HSE predicts that a Hf dopant on a Si site (Hf$_{Si}$) in α-Si$_{3}$N$_{4}$ (6c Wyckoff site, 4 N neighbors, mean distance 1.74 Å) (remark: spin-orbit coupling matters here, and is left out; less sure for a partly filled d or f shell; the host's gap may be too narrow) has a transition level above valence band (0/-1) of 5.23 eV and a transition level below conduction band (0/-1) of 0.90 eV.
optB88-vdW//r2SCAN+rVV10 predicts that the reaction Ru(chd)(CO)3 → C9H7O3Ru* + H* (by C-H scission, on the surface's metal atoms; Ru(chd)(CO)3 = tricarbonyl(1,3-cyclohexadiene)ruthenium) at a full inhibitor layer of acetylacetone (enol) (bound by Hacac → C5H7O2* + ½ H2; 3.4 per nm²) on TiN (100), bare (1.78 nm² of surface per supercell) (remark: not checked against measurements; from a constrained structure, not a true saddle; its electronic state is in doubt) has an activation barrier (from the adsorbed state) of 5.29 eV.
r2SCAN+rVV10//rev-vdW-DF2 gives the surface reaction CH$_{3}$CH* + O* ⟶ CH$_{2}$CH* + OH* on the Mo(110) slab (remark: not checked against measurements) a reaction energy (each species adsorbed separately) of 0.42 eV.
optB88-vdW//r2SCAN+rVV10 predicts that an inhibitor layer of bis(dimethylamino)dimethylsilane (bound by SiMe2(NMe2)2 + H* → SiC4H12N* + C2H7N) on Cu$_{2}$O(100) with 5.6 bridging OH/nm² (model of native copper oxide) (1.43 nm² of surface per supercell) (remark: r2SCAN+rVV10 missed its lab check on layers' densities and losses) has a saturation coverage (until sites run out or further molecules gain over 0.5 eV less than the first) of 1.4 molecules per nm².
r2SCAN+rVV10 gives single Cu adatom on free-standing pristine graphene (adsorbed state, relaxed) (remark: this method missed its lab check) a distance from the sheet's mid-plane of 2.08 Å.
r²SCAN predicts that Be-doped polar orthorhombic Hf$_{0.5}$Zr$_{0.5}$O$_{2}$ (Pca2₁) with Be on 3.12% of cation sites and charge-compensating vacancies on 1.56% of O sites ((001) film, biaxial strain ε = -2%, one quasi-random cation arrangement in a Zr$_{16}$Hf$_{15}$BeO$_{63}$ cell) (remark: not checked against measurements) has a lattice constant a of 5.156 Å, a lattice constant b of 4.948 Å and a lattice constant c of 5.160 Å.
r2SCAN molecular dynamics predicts that the recoil ejection of SiF from the surface of H-passivated Si(100)-2×1 (one H on every dimer atom) after H-to-F exchange at an areal density of 1.7 nm⁻² (SiF group with 3 Si–Si bonds to the solid and its Si at 1.51 Å below the outermost atom, launched as a whole with 8.683 eV along the outward normal, 1.18 nm² surface cell, T = 0 K, single trajectory) has a kinetic energy of the SiF along the normal (at 101.8 fs) of 0.99 eV and a kinetic energy of the SiF along the normal (at 128.8 fs) of 0.71 eV.
GGA-PBEsol gives single-layer GeS with the SnS-type structure (biaxial strain ε = -4%, relaxation started from a polar configuration) (remark: not checked against measurements) a lattice constant along the armchair axis of 3.870 Å, a lattice constant along the zigzag axis of 3.587 Å, a thickness between its outer atomic planes of 2.42 Å, a polar displacement of the metals along the armchair axis of 0.230 Å, an in-plane 2D polarization of 327 pC/m and an effective charge of a metal atom over its polar displacement of 6.2 e.
r2SCAN on r2SCAN+rVV10 geometries predicts that reacted GaEt3 (split into C4H10Ga (on Al and O) and C2H5 (on Al)) on bare, unpassivated (0001) surface of the α polymorph of Al$_{2}$O$_{3}$ (at a coverage of 0.73/nm²) (remark: other products may be lower) has a shift of the vacuum level by the adsorbate (relative to the adsorbate-free surface) of -0.31 eV.
LAK on r2SCAN geometries predicts that an O atom (bonded to 2 In and 1 Ga; to 2 In and 1 Zn without the defect; 2.08 Å from the defect) at an O vacancy (charge +2; the missing O was bonded to 2 In and 1 Ga; nearest metals In at 2.2 Å, Ga at 2.3 Å, Zn at 2.8 Å and In at 3.3 Å) in low-density a-InGaZnO$_{4}$ model with ρ = 4.75 g·cm⁻³ (remark: such values missed their lab check; a learned potential made the glass; includes a lasting rearrangement of the glass) has a quadrupole coupling C_Q of ¹⁷O of 4.78 MHz.
HSE06 (partly with r2SCAN force constants) + T-matrix and Boltzmann transport predicts that H at an interstitial site (H$_{i}$) in hexagonal InN (charge state +1, free-carrier scattering neglected, defect concentration 1 × 10²⁰ cm⁻³) (remark: the same calculation in r2SCAN missed its lab check on dopants that give free carriers; the defect's scattering is probably a little low; from a small supercell, whose images affect the defect strongly; rough, as an atom is too loosely held to be harmonic) has a lattice thermal conductivity at 300 K (perpendicular to c) of 66.1 W/(m K) and a lattice thermal conductivity at 300 K (along c) of 73.5 W/(m K).
PBE0-D3(BJ)/SMD//B3LYP-D4 gives HCl-mediated In–O bond scission in [In(OH)$_{3}$–OSi(OH)$_{3}$]⁻ (In silicate cluster model) in water (pathway with the new ligand coordinating to the metal first, 3 additional explicit waters, preformed etchant complex at 1 mol/L) (remark: this method missed its lab check; the change with temperature is unreliable; the metal has fewer neighbors than in many solids, so may react far more easily than its film; the metal may hold too few waters; ωB97M-V's barriers on metals are below measured ones; forms with a further bridge, which can be much lower, were left out) a log10 of the Eyring rate per bond in s⁻¹ (80 °C, 1 mol/L of preassociated etchant) of 8.7.
transition-state theory with Eckart tunneling on ωB97M-V//ωB97X-D3(BJ) gives the vapor-phase ligand metathesis of MoOF$_{4}$ with Al(CH$_{3}$)$_{3}$ giving MoO(CH$_{3}$)F$_{3}$ and Al(CH$_{3}$)$_{2}$F (remark: not checked against measurements; overstated, as the saddle lies below the reactants) a log10 of the reaction probability per collision (100 °C, high-pressure limit) of 0.0, a log10 of the reaction probability per collision (200 °C, high-pressure limit) of -0.1, a log10 of the reaction probability per collision (300 °C, high-pressure limit) of -0.6 and a log10 of the reaction probability per collision (400 °C, high-pressure limit) of -1.2.
transition-state theory on rev-vdW-DF2//r2SCAN+rVV10 gives the reaction O-[C3H9Si]* + Ru(EtCp)2 → O-Ru(EtCp)* + [C3H9Si]EtCp (Ru(EtCp)2 = bis(ethylcyclopentadienyl)ruthenium) at a full inhibitor layer of (dimethylamino)trimethylsilane (bound by SiMe3(NMe2) + H* → SiC3H9* + C2H7N; 2.5 per nm²) on disordered RuO2 layer on Ru(0001), with 3.8 OH per nm² (a model of ruthenium's native oxide) (1.57 nm² cell, gas at 10 Pa) (remark: not checked against measurements; from a constrained structure, not a true saddle; its electronic state is in doubt; one patch of a glass that a learned potential made; with estimated vibrations) a log10 of the rate constant of the reaction from the adsorbed state in s⁻¹ (250 °C) of -29.9.
optB88-vdW//rev-vdW-DF2 gives SiH$_{2}$I adsorbed on the (111) facet of CoSi$_{2}$ with Si as the terminating layer (remark: the same calculation in rev-vdW-DF2 missed its lab check) a formation energy (against SiH4(g), HI(g) and H2(g)) of -1.77 eV.
DD-r2SCAN gives Hg on Hf's site in monoclinic HfO2 (P21/c) (net spin 1 μB at charge +1 and 0 μB at charge 0) a mass-weighted displacement ΔQ between the charge states (+1/0) of 6.56 amu^½ Å and a largest displacement of an atom between the charge states (+1/0) of 0.42 Å.
PBE0-D3(BJ)/SMD//B3LYP-D4 with no outer waters gives the aqueous conversion of [MoOF4(H2O)]⁻ (distorted octahedral, doublet) to [MoOF4]⁻ (square pyramidal, doublet) (H₂O(l) used to balance the equation) (remark: not checked against measurements) a standard Gibbs energy change at 25 °C of -1.9 kJ/mol.
r2SCAN+rVV10 gives a single As adatom on bare InAs(110) (remark: this method missed its lab check on barriers; a lower route may have been missed; probably depends on the cell's size) a hopping diffusion barrier in the easiest direction of 0.916 eV.
HSE gives interstitial O$_{2}$ in a-InGaZnO with In:Ga:Zn = 3:1:2 (remark: a learned potential made the glass; not checked against measurements, and a related check on crystals missed) a standard deviation over sites beside voids of the transition level (0/-2) of 0.35 eV, a standard deviation over sites beside voids of the transition level (0/-1) of 0.51 eV and a standard deviation over sites beside voids of the transition level (-1/-2) of 0.39 eV.
r2SCAN+rVV10 predicts that Zn and Ti co-doped wurtzite AlN (4.17% and 4.17% of cation sites, respectively) (unstressed, disorder represented by a single Al$_{44}$Zn$_{2}$Ti$_{2}$N$_{48}$ quasirandom cell) has an effective coordination number of N of 4.0 and a mean bond length of N of 1.894 Å.
r2SCAN+rVV10 predicts that alpha-cristobalite SiO$_{2}$(101) bearing 4.9 × 10¹⁴ F atoms/cm², after subsequent adsorption of 4.9 × 10¹⁴ HF molecules/cm² (periodic surface cell, 1.63 nm² in area) (remark: a rebuilt layer, which a real surface needn't reach; from a provisional projection) has a mean F-Si ICOHP (added F bonded to 1 Si) of -9.04 eV and a mean F-Si bond order ICOBI (added F bonded to 1 Si) of 0.67.
transition-state theory on PBEsol with r2SCAN+rVV10's prefactor gives a single Mo adatom at a B step (with a triangular microfacet) of Cu(111) (remark: the same calculation in r2SCAN+rVV10 missed its lab check on barriers; the adatom is metastable, as it's lower once it enters or rearranges the surface; only a scale, as the barrier is under 3 kT) a rate per path of hopping on the terrace (25 °C) of 3.5e+11 s⁻¹, a rate per path of hopping on the terrace (100 °C) of 4.2e+11 s⁻¹, a rate per path of hopping on the terrace (250 °C) of 5.1e+11 s⁻¹ and a rate per path of hopping on the terrace (400 °C) of 5.8e+11 s⁻¹.
ωB97M-V//ωB97X-D3(BJ) gives the gas-phase ion-pair formation e⁻ + HfCp2(OH)2 → HfCp(OH)2⁺ + Cp⁻ + e⁻ (remark: not checked against measurements) a thermochemical threshold energy at 0 K of 7.76 eV.
ωB97M-V//ωB97X-D3(BJ) gives the unimolecular decomposition of the isolated Pt(CO)$_{2}$(PF$_{3}$) cation to Pt(CO)(PF$_{3}$) + CO⁺ (remark: not checked against measurements) a dissociation energy at 0 K of 7.00 eV.
HSE06 on r2SCAN geometries gives an In atom (bonded to 5 O; 2.71 Å from the defect) at an O vacancy (charge 0; the missing O was bonded to 1 In, 1 Ga and 1 Zn; nearest metals Zn at 1.5 Å, Ga at 1.7 Å, In at 2.7 Å, Zn at 3.2 Å and Zn at 3.4 Å) in amorphous phase of In-Ga-Zn-O with 5:1:6 cation stoichiometry (remark: such values missed their lab check, which had only other elements; a learned potential made the glass; it may ionize in a larger cell) a quadrupole coupling C_Q of ¹¹⁵In of 264 MHz.
RPBE//rev-vdW-DF2 predicts that the step NiCl$_{2}$(ad) + Al(ad) → AlCl(ad) + NiCl(ad) on the Al/Ni termination of NiAl(110) (remark: this method puts whole depositions too far uphill) has a reaction energy (each species adsorbed separately) of -1.18 eV.
rev-vdW-DF2 gives WF3 adsorbed on W(110) (remark: this method missed its lab check) an adsorption energy (negative if bound) of -5.45 eV and a formation energy (against W(s), HF(g) and H2(g)) of -3.10 eV.
r2SCAN ΔSCF on r2SCAN+rVV10 geometries gives a Zr atom (bonded to 4 Cl, and to 2 Si and 3 Ni of the surface) of intact adsorbed ZrCl4 on bare NiSi(010), in the setting Pnma, whose b is the shortest axis (coverage 0.89 per nm²) (remark: its lab check passed, but had no case like this; the thin slab distorts; the surface is metastable, as it has a lower form; its calibration, in a metal, may not carry over; a bond of the surface opens; less sure for a transition metal in a compound) a core-level Zr 3d5/2 binding energy (from the Fermi level, calibrated to one measured line) of 180.76 eV.
a collision-limit estimate on ωB97M(2)//PBE0-D3(BJ) with Lindemann falloff predicts that the gas-phase reaction MoOF → MoO + F (remark: not checked against measurements) has a log10 of an upper bound on the rate constant in s⁻¹ (300 °C, in 100 Pa of N2) of -43.6.
GGA-PBEsol predicts that non-crystalline Ru$_{65}$C$_{35}$ (quenched from the melt) (remark: some light atoms bonded to each other; not fully relaxed; a learned potential made the glass) has a density of 10.3 g/cm³.
harmonic transition-state theory on r2SCAN+rVV10//rev-vdW-DF2 predicts that the dissociation of adsorbed SiH$_{4}$ into adsorbed SiH$_{3}$ and adsorbed H on the Ru/Si-terminated (110) surface of CsCl-type RuSi (remark: the same calculation in rev-vdW-DF2 missed its lab check on barriers; it probably has a faster way to split) has a log10 of the forward rate constant in s⁻¹ (200 °C) of 9.2, a log10 of the forward rate constant in s⁻¹ (300 °C) of 9.9, a log10 of the forward rate constant in s⁻¹ (400 °C) of 10.5, a log10 of the backward rate constant in s⁻¹ (300 °C, per site at unit coverages) of 9.8 and a log10 of the reaction probability per collision from the gas (300 °C) of 0.0.
HSE06 on r2SCAN geometries gives an O atom (bonded to 2 In and 3 Zn at 1.99 to 2.60 Å) in In-Zn-O in the amorphous phase (In:Zn at. ratio 1:5) (quenched structure 1, no defects) (remark: such values missed their lab check; a learned potential made the glass; the sign means little, as η is near 1) a quadrupole coupling C_Q of ¹⁷O of -2.97 MHz.